First-principles data

LDA run on GeSi2 (I-4m2), -2% biaxial strain in the (001) plane finished: volume = 20 Å³/atom
HSE06 run on intermetallic TaIrRhZn (I-4m2), +1.5% uniaxial strain along [001] (remark: without LO-TO splitting) finished: top optical phonon = 209 cm-1
PBEsol run on strontium bromide (SrBr3) (P-1) (remark: without LO-TO splitting) finished: top optical phonon = 213 cm-1
HSE06 run on yttrium scandium vanadium oxide (YScV2O8) (I-4), +1.5% biaxial strain in the (001) plane, other dimensions held finished: theoretical smallest direct gap = 4.115 eV
PBEsol run on ordered Ga1.5Al0.5AsBi (P3m1) finished: elastic constant C44 = 21.80 GPa, Poisson's ratio (Hill average) = 0.292, longitudinal speed of sound in a polycrystal = 3.724 km/s, transverse speed of sound in a polycrystal = 2.018 km/s, elastic Debye temperature = 223.6 K
r²SCAN+SOC run on intermetallic Ta4Nb4MnFe (Cmmm), +2.4% uniaxial strain along [010] finished: density of states within about 0.2 eV of the Fermi level = 0.691 states/eV per atom, uniaxial stress, positive in tension = 5.125 GPa
r²SCAN run on calcium lanthanum niobium oxide (Ca2LaNbO6) (C2/m) finished: theoretical smallest direct gap = 3.694 eV
HSE06 run on ordered Mg0.5Hg0.5S (R-3m) (remark: without LO-TO splitting) finished: top optical phonon = 393 cm-1